1. TiAu$_2$Al, slab model of the (110) surface, around 9 angstroms thick, outermost aluminum swapped out for gallium: PBEsol work function φ 4.4 eV
2. WRh$_2$Co, slab model of the (100) surface, ~8 Å thick ({0001} of the parent hexagonal lattice): PBEsol work function φ 5.3 eV
3. Co3AlSi5 (C2/c), (110) surface, 9.7 Å film: r2SCAN+rVV10 work function φ 4.8 eV
4. MnCuGa(11$\bar{2}$0) (P$\bar{6}$m2, hexagonal), 6.1 Å thick layer: AM05 work function φ 4.4 eV
5. InSe, slab model of the (001) surface, around 9 angstroms thick, outermost indium swapped out for lead: HSE06 work function φ 3.3 eV
6. HfZrNb2Sn2 (I4mm), (100) surface, 8.0 Å film: PBEsol work function φ 4.3 eV
7. Ba$_2$Pb(001) (Pnma, orthorhombic), 10.6 Å thick layer: r2SCAN work function φ 2.2 eV
8. MoSi$_2$(001) (Pnma, orthorhombic), 12.5 Å thick layer: LDA work function φ 4.0 eV; vs observed: MoSi2 (I4/mmm): work function = 4.73 eV
9. Pd3Te2 (R32), (0001) surface, 10.6 Å film: HSE06 work function φ 5.2 eV
10. RuNi(11$\bar{2}$0) (P3m1, trigonal), 6.6 Å thick layer: HISS work function φ 4.4 eV
11. Au3Sb2 (Pbam), (010) surface, 8.4 Å film: MVS work function φ 4.7 eV
12. MgPd$_3$P, slab model of the (010) surface, about 8 Å thick, orientation given in the ordered crystal's axes, with zinc in place of the outermost magnesium: HSE06 work function φ 4.9 eV